Simulation summary

With HSE06, we obtain for (PHF2)(PF3) (P1, No. 1) a theoretical band-gap energy of 5.21 eV. With HSE06 with spin-orbit coupling, we obtain for Ba2TiPoO6 (Fm-3m, No. 225) a theoretical band-gap energy of 2.56 eV.